{"formula": "CuPt-ordered Ga₀.₅Al₀.₅As", "xc": "r2SCAN meta-GGA", "net moment [μB per atom]": 0.00}